With r2SCAN meta-GGA, we obtain for monoclinic Li5MgHf18N24 [Cm, No. 8] a magnetic moment per atom of 0.00 μB/atom.

Calculations on cubic thulium monotelluride (TmTe) [Fm-3m, No. 225] with r2SCAN+rVV10 (remark: 4f moments left out) yield a magnetic moment per atom of 0.00 μB/atom.

With r2SCAN+rVV10, we obtain for monoclinic CuTeSeI [P21/c, No. 14] a magnetic moment per atom of 0.00 μB/atom.

Calculations on orthorhombic V2Mo2Fe2Si5 [Ibam, No. 72] with r2SCAN meta-GGA yield a magnetic moment per atom of 0.00 μB/atom.

With r2SCAN+rVV10, we obtain for orthorhombic Ca3SnTe4 [Cmcm, No. 63] a magnetic moment per atom of 0.00 μB/atom.

Calculations on ZnGa2P2S [Cmc21] with r2SCAN meta-GGA yield a magnetic moment per atom of 0.00 μB/atom.

With r2SCAN+rVV10, we obtain for orthorhombic V2WO8 [Cmm2, No. 35] a magnetic moment per atom of 0.00 μB/atom.

With r2SCAN+rVV10, we obtain for tetragonal Cu2Au2TiS4 [P42/mcm, No. 132] a magnetic moment per atom of 0.00 μB/atom.

With r2SCAN+U, we obtain for Ni(ClO4)Cl [C2/c] a magnetic moment per atom of 0.00 μB/atom.

Calculations on rhombohedral GeSbTe3 [R3m, No. 160] with optB86b-vdW yield a magnetic moment per atom of 0.00 μB/atom.

With r2SCAN+rVV10, we obtain for CaBi2Te4 [R-3m] a magnetic moment per atom of 0.00 μB/atom.

Calculations on tetragonal Mg3Ta3Pd4 [P4/mmm, No. 123] with DFT (PBEsol) yield a magnetic moment per atom of 0.00 μB/atom.

Calculations on rhombohedral Zr2CN [R-3m, No. 166] with r2SCAN meta-GGA yield a magnetic moment per atom of 0.00 μB/atom.

Calculations on tetragonal Zn2GeSiAs4 [I-42m, No. 121] with HSE06+D3 yield a magnetic moment per atom of 0.00 μB/atom.

Calculations on monoclinic Ca7Nb8O24 [Pm, No. 6] with r2SCAN meta-GGA yield a magnetic moment per atom of 0.00 μB/atom.

Calculations on Cu2Ta3NbO11 [Cc] with r2SCAN meta-GGA yield a magnetic moment per atom of 0.00 μB/atom.

Calculations on tetragonal Sc13Ni4Ga3 [P42/nmc, No. 137] with r2SCAN meta-GGA yield a magnetic moment per atom of 0.00 μB/atom.

Calculations on Tl2Mg8Te9 [Pm-3m] with r2SCAN+rVV10 yield a magnetic moment per atom of 0.00 μB/atom.

With HSE06+D3, we obtain for rhombohedral InAl4Bi2Sb3 [R3m, No. 160] a magnetic moment per atom of 0.00 μB/atom.

Calculations on RaAu [Cmcm] with r2SCAN meta-GGA yield a magnetic moment per atom of 0.00 μB/atom.

Calculations on cubic NiRhIn2 [Fm-3m, No. 225] with DFT (PBEsol) yield a magnetic moment per atom of 0.00 μB/atom.

Calculations on Na2InHf2O2N3 [R-3m] with HSE06 hybrid DFT yield a magnetic moment per atom of 0.00 μB/atom.

Calculations on cubic Na2PdSn [F-43m, No. 216] with r2SCAN meta-GGA yield a magnetic moment per atom of 0.00 μB/atom.

With r2SCAN meta-GGA, we obtain for beta-gallium a magnetic moment per atom of 0.00 μB/atom.

Calculations on tetragonal Ba6SrNi2O9 [I4mm, No. 107] with r2SCAN+U yield a magnetic moment per atom of 0.00 μB/atom.

With r2SCAN0, we obtain for rhombohedral CsPr2LuRe2O12 [R-3, No. 148] (remark: 4f moments left out) a magnetic moment per atom of 0.00 μB/atom.

Calculations on monoclinic Cd3Zn17O20 [Pm, No. 6] with HSE06 hybrid DFT yield a magnetic moment per atom of 0.00 μB/atom.

Calculations on NaLaScTaO6 [Pc] with DFT-LDA yield a magnetic moment per atom of 0.00 μB/atom.

Calculations on cubic YIr3B [Pm-3m, No. 221] with r2SCAN+rVV10 yield a magnetic moment per atom of 0.00 μB/atom.

With r2SCAN meta-GGA, we obtain for tetragonal MnIr4Ga6Ge2 [I4122, No. 98] a magnetic moment per atom of 0.00 μB/atom.

With r2SCAN meta-GGA, we obtain for NaPd3HgPb4 [P6/mmm] a magnetic moment per atom of 0.00 μB/atom.

With r2SCAN+rVV10, we obtain for trigonal ThCu2P2 [P-3m1, No. 164] a magnetic moment per atom of 0.00 μB/atom.